First-principles data

Al(CH3CH(CH2)CH3)Cp adsorbed on Al-terminated D023-ZrAl3(110) by rev-vdW-DF2 (remark: some starts fell apart, so it may be short-lived) -> net Bader charge on the adsorbate -0.48 e, work function change on adsorption (one adsorbate per 2.45 nm²) -0.22 eV, highest harmonic wavenumber of the adsorbate 3138 cm-1
SF6 on the GaN(0001) surface with 3/4 ML NH2 and 1/4 ML NH3 on the top Ga atoms, coverage 0.95 per nm², intact by r2SCAN+rVV10 (remark: the slab has an unscreened polarization field) -> net Bader charge on the adsorbate -0.02 e, vacuum level shift on adsorption -0.05 eV
acetic acid adsorbed on Ge(111), with one Cl on each top Ge atom, coverage 0.80 per nm², intact by r2SCAN+rVV10 -> net Bader charge on the adsorbate 0.00 e, vacuum level shift on adsorption -0.08 eV
SiH2Cl2 adsorbed on Co/Si-terminated CoSi(100) precovered with 0.6 iPr-dad per nm², 1.56 nm² cell, iPr-dad: 1,4-diisopropyl-1,4-diazabutadiene by rev-vdW-DF2 (remark: an adsorbed state may be short-lived) -> net Bader charge on the adsorbate -0.32 e, work function change on adsorption 0.36 eV, highest harmonic wavenumber of the adsorbate 2115 cm-1
SiMe3Cl adsorbed on AlN(10-10), with one OH on each top Al and one H on each top N, coverage 1.08 per nm², intact by r2SCAN+rVV10 (remark: the surface is metastable, as it has a lower form) -> net Bader charge on the adsorbate 0.01 e, vacuum level shift on adsorption -0.50 eV
ZrCp(NMe2)3 adsorbed on bare Ta(110), coverage 0.81 per nm², intact by r2SCAN+rVV10 (remark: partly dissociated, with a bond stretched by over 18%; at best metastable, as a reacted form is lower in r2SCAN+rVV10) -> net Bader charge on the adsorbate -2.17 e, work function change on adsorption -1.86 eV
H2 adsorbed on Al/Ir-terminated IrAl(110) precovered with 8.8 Cl per nm², 1.02 nm² cell by rev-vdW-DF2 -> net Bader charge on the adsorbate 0.00 e, work function change on adsorption -0.01 eV, highest harmonic wavenumber of the adsorbate 4282 cm-1
H2O adsorbed on Al/Co-terminated CoAl(110) precovered with 6.6 AlCl per nm², 0.91 nm² cell by rev-vdW-DF2 (remark: an adsorbed state may be short-lived) -> net Bader charge on the adsorbate -0.01 e, work function change on adsorption -0.13 eV, highest harmonic wavenumber of the adsorbate 3594 cm-1
Rh(CH2CHCH2)3 adsorbed on N-precovered Rh(111) with 3.8 N atoms per nm², 1.57 nm² cell by rev-vdW-DF2 -> net Bader charge on the adsorbate 0.37 e, work function change on adsorption -1.81 eV, highest harmonic wavenumber of the adsorbate 3131 cm-1
H2O2 on NH-terminated θ-TaN(0001), a complete NH layer occupying the next N sites, coverage 1.12 per nm², intact by r2SCAN+rVV10 (remark: an idealized termination) -> net Bader charge on the adsorbate -0.03 e, work function change on adsorption 0.36 eV
H adatom on Ru(10-15) precovered with 23.6 B atoms per nm², 1.35 nm² cell by rev-vdW-DF2 (remark: the search may have missed a lower arrangement of the layer) -> net Bader charge on the adsorbate -0.50 e, work function change on adsorption -0.01 eV, highest harmonic wavenumber of the adsorbate 2414 cm-1
Al(C2H5)3I adsorbed on Al/Cu-terminated η2-CuAl(001) (axes b < c < a) by rev-vdW-DF2 -> net Bader charge on the adsorbate -0.82 e, work function change on adsorption (one adsorbate per 1.23 nm²) -0.20 eV, highest harmonic wavenumber of the adsorbate 2992 cm-1
RuH2 adsorbed on the Al/Ru-terminated RuAl(110) surface by rev-vdW-DF2 (remark: some starts fell apart, so it may be short-lived) -> net Bader charge on the adsorbate -1.09 e, work function change on adsorption (one adsorbate per 1.01 nm²) -0.02 eV, highest harmonic wavenumber of the adsorbate 1423 cm-1
adsorbed NbF5 on Si-terminated NbSi2(10-12) carrying 13.7 pre-adsorbed F per nm², 1.53 nm² cell by rev-vdW-DF2 (remark: the surface itself rearranges; an adsorbed state may be short-lived; it may split as it lands; may include a further rebuilding of the surface) -> net Bader charge on the adsorbate 0.00 e, work function change on adsorption -0.11 eV, highest harmonic wavenumber of the adsorbate 719 cm-1
atomic N adsorbed on Mo(110) precovered with 2.7 CH2CHCH2 per nm², 1.12 nm² cell by rev-vdW-DF2 -> net Bader charge on the adsorbate -1.24 e, work function change on adsorption 0.05 eV, highest harmonic wavenumber of the adsorbate 551 cm-1
Si2H6 adsorbed on Si-terminated PtSi(011) (axes b < a < c) precovered with 3.8 CH2CHCH2 per nm², 1.58 nm² cell by rev-vdW-DF2 -> net Bader charge on the adsorbate 0.00 e, work function change on adsorption 0.02 eV, highest harmonic wavenumber of the adsorbate 2167 cm-1
atomic W adsorbed on Si-terminated tetragonal WSi2(112) precovered with 14.5 O per nm², 1.24 nm² cell by rev-vdW-DF2 (remark: the surface itself rearranges; the layer rearranges into a higher form than its reference, and a lower one may exist; an adsorbed state may be short-lived; the layer has a lower arrangement that the search missed; may include a further rebuilding of the surface) -> net Bader charge on the adsorbate 0.69 e, work function change on adsorption -0.18 eV, highest harmonic wavenumber of the adsorbate 210 cm-1
W(CO)6 adsorbed on fluorinated anatase TiO2(101), with 5.2 terminal F and 5.2 bridging F per nm², coverage 0.86 per nm², intact by r2SCAN+rVV10 (remark: the gap nearly closes, so it's sensitive to the cell and method) -> net Bader charge on the adsorbate 0.03 e, vacuum level shift on adsorption -0.18 eV
CHOH* on hfac-precovered Ir(211) (1.6 hfac/nm²), 1.82 nm² cell, hfac: hexafluoroacetylacetonate by rev-vdW-DF2 -> net Bader charge on the adsorbate -0.02 e, work function change on adsorption -0.04 eV, highest harmonic wavenumber of the adsorbate 3508 cm-1
Ni(tmeda)Cl2 adsorbed on Al/Ni-terminated NiAl(110) precovered with 5.5 C2H5 per nm², 1.64 nm² cell, tmeda: tetramethylethylenediamine by rev-vdW-DF2 (remark: the layer has a lower arrangement that the search missed; the search may have missed a lower arrangement of the layer) -> net Bader charge on the adsorbate -0.46 e, work function change on adsorption -1.25 eV, highest harmonic wavenumber of the adsorbate 3072 cm-1
CH2CHCH on the Al/Rh-terminated (110) surface of RhAl at an initial Al(CH3) coverage of 5.9 nm⁻², 1.01 nm² cell by rev-vdW-DF2 (remark: the layer rearranges into a higher form than its reference, and a lower one may exist; an adsorbed state may be short-lived) -> net Bader charge on the adsorbate -0.28 e, work function change on adsorption -0.14 eV, highest harmonic wavenumber of the adsorbate 3122 cm-1
Al(CH3)3 adsorbed on Al/Sc-terminated Al3Sc(111) precovered with 3.0 (Cp) per nm², 2.03 nm² cell by rev-vdW-DF2 (remark: the surface itself rearranges; may include a further rebuilding of the surface) -> net Bader charge on the adsorbate -0.01 e, work function change on adsorption 0.23 eV, highest harmonic wavenumber of the adsorbate 3002 cm-1
AlI3 adsorbed on Al-terminated γ-TiAl(110) precovered with 17.5 Al per nm², 1.37 nm² cell by rev-vdW-DF2 -> net Bader charge on the adsorbate -1.02 e, work function change on adsorption 0.33 eV, highest harmonic wavenumber of the adsorbate 357 cm-1
MgCp2 adsorbed on hydroxylated hexagonal La2O3(0001), with 10.0 OH per nm², coverage 0.83 per nm², intact by r2SCAN+rVV10 (remark: partly dissociated, with a bond stretched by over 18%; one of several forms of this termination; the surface is metastable, as it has a lower form; a bond of the surface opens) -> net Bader charge on the adsorbate 0.02 e, vacuum level shift on adsorption 1.29 eV
Cl2 adsorbed on hydroxylated bixbyite In2O3(111), with 3.4 bridging OH per nm², coverage 0.56 per nm², intact by r2SCAN+rVV10 (remark: partly dissociated, with a bond stretched by over 18%; a bond of the surface opens) -> net Bader charge on the adsorbate -0.38 e, vacuum level shift on adsorption 0.29 eV
Mo(NH3)P adsorbed on the Mo/N-terminated (001) surface of β-Mo2N by rev-vdW-DF2 -> net Bader charge on the adsorbate -0.11 e, work function change on adsorption (one adsorbate per 1.08 nm²) -0.92 eV, highest harmonic wavenumber of the adsorbate 3444 cm-1
SiH3N(CH3)2 adsorbed on Ni/Si-terminated NiSi(111) precovered with 1.9 (EtCp) per nm², 1.54 nm² cell by rev-vdW-DF2 -> net Bader charge on the adsorbate -0.06 e, work function change on adsorption -0.33 eV, highest harmonic wavenumber of the adsorbate 3072 cm-1
Hf(HCl)CpNCl adsorbed on Hf/N-terminated HfN(100) by rev-vdW-DF2 (remark: some starts fell apart, so it may be short-lived) -> net Bader charge on the adsorbate -2.22 e, work function change on adsorption (one adsorbate per 1.03 nm²) 0.22 eV, highest harmonic wavenumber of the adsorbate 2974 cm-1
Ni(CO)4 adsorbed on Ni-terminated δ-Ni2Si(100) (axes b < a < c) precovered with 7.6 H per nm², 1.05 nm² cell by rev-vdW-DF2 (remark: the layer rearranges into a higher form than its reference, and a lower one may exist; an adsorbed state may be short-lived; it may split as it lands) -> net Bader charge on the adsorbate -0.33 e, work function change on adsorption 0.05 eV, highest harmonic wavenumber of the adsorbate 2060 cm-1
adsorbed HCl on Al-terminated Al3Ta(110) carrying 8.6 pre-adsorbed Cl per nm², 1.4 nm² cell by rev-vdW-DF2 (remark: the surface itself rearranges; the layer has a lower arrangement that the search missed; may include a further rebuilding of the surface) -> net Bader charge on the adsorbate -0.03 e, work function change on adsorption 0.20 eV, highest harmonic wavenumber of the adsorbate 2609 cm-1
MeOH adsorbed on 4H-SiC(000-1), with one H on each top C atom, coverage 1.02 per nm², intact by r2SCAN+rVV10 -> net Bader charge on the adsorbate -0.02 e, vacuum level shift on adsorption 0.35 eV
SiH3(NMe2) adsorbed on bare amorphous HfO2, coverage 0.84 per nm², intact by r2SCAN+rVV10 (remark: one small patch, and a learned potential made the glass) -> net Bader charge on the adsorbate 0.26 e, vacuum level shift on adsorption -0.39 eV